Computed values

We ran HSE06+D3(BJ) on Ga3Se2Te (space group Cm) (-0.5% biaxial strain parallel to (001)) and found that its computed band gap is 1.3 eV.
We ran v2-sregTM on BaFGaSi (space group P4/nmm) and found that its computed band gap is 0.0 eV.
We ran DFT-LDA on Be5Hg3S5Se3 (space group P3m1) and found that its computed band gap is 0.0 eV.
We ran HSE03 on Cd5S4Se (space group R3m) and found that its computed band gap is 1.5 eV.
When Ti2SSe3 (space group P-3m1) is calculated with LDA (VWN), the computed band gap is 0.0 eV.
When KInO2 (space group P-3m1) is calculated with HSE06 hybrid DFT, the computed band gap is 3.8 eV.
When Cr5Mn (space group Cmmm) is calculated with r2SCAN meta-GGA (remark: doubtful), the computed band gap is 0.0 eV.
We ran GW (G0W0@HSE06) on ZrTiGeS6 (space group P3m1) and found that its computed band gap is 1.2 eV.
We ran GW (G0W0@HSE06) on Cu3PSSe3 (space group Cm) and found that its computed band gap is 1.1 eV.
We ran rVV10 on GaSe (space group C2/m) (remark: doubtful: it relaxed to a cell whose proportions differ from the given one's by over 8%) and found that its computed band gap is 0.2 eV. Experimentally, GaSe (layered) has a band gap of 2.05 eV.
We ran TPSSh on ordered MgS0.5Se0.25Te0.25 (space group Cm) and found that its computed band gap is 2.8 eV.
When Al2B5N6P (space group R3m) (under biaxial strain of +3% in the (0001) plane, other dimensions fixed) is calculated with GFN1-xTB (tight binding), the computed band gap is 0.0 eV.
When NaPPtS4 (space group I4/mcm) is calculated with HSE12, the computed band gap is 3.1 eV.
We ran rVV10 on ordered In0.5Ga0.5Te (space group P3m1) (-2.4% biaxial strain parallel to (0001)) and found that its computed band gap is 0.2 eV.
When AuLuNi4 (space group F-43m) (cell parameters taken from HfNi4Au) is calculated with r2SCAN meta-GGA, the computed band gap is 0.0 eV.
We ran HSE06 hybrid DFT on MnRu2Sc2Sn (space group C2/m) and found that its computed band gap is 0.0 eV.